Simulation summary

[NbO(C6H5O2)(OH)2(H2O)] in aqueous solution, octahedral, singlet, ligand bound by 1 phenolic O and 1 phenolic OH, protonated at coordinated phenolic O; ligand, in any protonation state: catecholate / B3LYP-D4/C-PCM with 12 explicit outer waters / number of hydrogen bonds accepted from outer-sphere water molecules: 5
aqueous [MoO2(C4H4O6)(OH)(H2O)]⁻, octahedral, singlet, ligand bound by 1 alcohol O and 1 carboxyl O, protonated at alcohol O and carboxyl O; ligand, in any protonation state: L-tartrate / B3LYP-D4/C-PCM with 12 explicit outer waters / number of hydrogen bonds accepted from outer-sphere water molecules: 8
[WO(C2H2O3)(OH)2(H2O)] in aqueous solution, octahedral, singlet, ligand bound by 1 alcohol O and 1 carboxyl O; ligand, in any protonation state: glycolate / B3LYP-D4/C-PCM with 12 explicit outer waters / number of hydrogen bonds accepted from outer-sphere water molecules: 6
[MoO2(C2H3O3)(OH)(H2O)] in aqueous solution, octahedral, singlet, ligand bound by 1 alcohol OH and 1 carboxyl O, protonated at coordinated alcohol O; ligand, in any protonation state: glycolate / B3LYP-D4/C-PCM with 12 explicit outer waters / number of hydrogen bonds accepted from outer-sphere water molecules: 5
aqueous-phase [MoO2(C2H2O3)(OH)(H2O)]−, octahedral, singlet, ligand bound by 1 alcohol O and 1 carboxyl O; ligand, in any protonation state: glycolate / B3LYP-D4/C-PCM with 12 explicit outer waters / number of hydrogen bonds accepted from outer-sphere water molecules: 7
[MoO2(C6H5O2)(OH)(H2O)] in aqueous solution, octahedral, singlet, ligand bound by 1 phenolic O and 1 phenolic OH, protonated at coordinated phenolic O; ligand, in any protonation state: catecholate / B3LYP-D4/C-PCM with 12 explicit outer waters / number of hydrogen bonds accepted from outer-sphere water molecules: 3
aqueous-phase [TiO(C2H4NO2)(OH)2(H2O)]−, octahedral, singlet, ligand bound by 1 amine N and 1 carboxyl O; ligand, in any protonation state: glycinate / B3LYP-D4/C-PCM with 12 explicit outer waters / number of hydrogen bonds accepted from outer-sphere water molecules: 7
[WO2(C9H6NO)(OH)(H2O)] in aqueous solution, octahedral, singlet, ligand bound by 1 phenolic O and 1 ring N; ligand, in any protonation state: 8-hydroxyquinolinate / B3LYP-D4/C-PCM with 12 explicit outer waters / number of hydrogen bonds accepted from outer-sphere water molecules: 3